First-principles data

Pt4Cr3W (C2/m, no. 12) was studied in r2SCAN, where its cell volume per atom equals 14.9 Å^3/atom. Within HSE06, Zn3CdSi4As8 (P1, no. 1) is found to have a cell volume per atom of 22.2 Å^3/atom. In5Ge3 (P-4m2) was studied in PBEsol, where its cell volume per atom equals 24.8 Å^3/atom. Within r2SCAN, SbAsS3 (P2_1/c, no. 14) is found to have a cell volume per atom of 27.3 Å^3/atom.